DFT results

We ran GFN1-xTB (tight binding) on HfSe₈Zr₃ (P4̄3m) (at 0.5 GPa) and found that its V/N is 24 Å³ per atom.